Calculated properties

We ran PBE+D3(BJ) on hexagonal SiO2 [#180] (remark: doubtful) and found that its hole mass (harmonic mean over directions) is 2.761 m_e.
We ran GFN1-xTB (tight binding) on rhombohedral ordered In0.75Ga0.25P0.75As0.25 [#160] (+1% biaxial strain in the (0001) plane) and found that its volume is 25.9 Å³ per atom.
We ran r2SCAN on monoclinic PdAu4Cu3Sn4 [#12] (at 6 GPa) and found that its lattice constant a is 5.686 Å, its lattice constant b is 12.91 Å, its lattice constant c is 5.699 Å, its density is 12.40 g/cm³, its mean distance to the nearest neighbour is 2.667 Å and its shortest distance from Au to its first shell of neighbours is 2.630 Å.
When a freestanding sheet of ZrS2 (on the lattice of ZrSe2) is calculated with r2SCAN, the ionization potential is 6.98 eV.